Formula	Symmetry	System	Method	Remark	Result
RhAsSe	No. 198	-	r²SCAN + SOC	The undoped crystal's own electrons and holes change the coefficient by 10 μV/K or more up to 10¹⁸ per cm³ at 900 K, and the second set's often at heavier doping and lower temperature too. Those values hang on the gap, and on giving electrons and holes the same relaxation time. r2SCAN usually makes a gap too narrow. HSE06 gives these bands a gap of 1.47 eV	intrinsic carrier concentration ni at T = 600 K 9.4e+15 cm⁻³; intrinsic carrier concentration ni at T = 900 K 6.6e+17 cm⁻³
GeSb2Te4	No. 160	free carriers (electrons)	r²SCAN + SOC	The undoped crystal's own electrons and holes change the coefficient by 10 μV/K or more up to 10¹⁹ per cm³ at 300 K, up to 10²⁰ at 600 K and up to 10²⁰ at 900 K, and the second set's often at heavier doping and lower temperature too. Those values, of which some even have their sign reversed, hang on the overlap, and on giving electrons and holes the same relaxation time. r2SCAN can close a real gap. HSE06 gives these bands no gap	thermopower at 900 K for a doping level of 1e+18 cm⁻³ 21 μV/K; thermopower at 900 K for a doping level of 1e+19 cm⁻³ 14 μV/K; thermopower at 900 K for a doping level of 1e+20 cm⁻³ -59 μV/K; thermopower at 900 K for a doping level of 1e+21 cm⁻³ -123 μV/K
SmRh4B4	No. 137	-	r²SCAN	-	% change in a per 1% change in cell volume 0.33; percentage change in lattice constant c for a volume change of 1% 0.35
SrPbGeO4	No. 19	-	r²SCAN	-	main Raman peak position 239 cm⁻¹; strongest Raman peak area as % of total spectral area 13; scattering efficiency of the most intense Raman band 99 ×10⁻⁹ per cm per sr; Raman scattering efficiency integrated over the whole spectrum 780 ×10⁻⁹ per cm per sr; average electronic contribution to the dielectric constant 3.97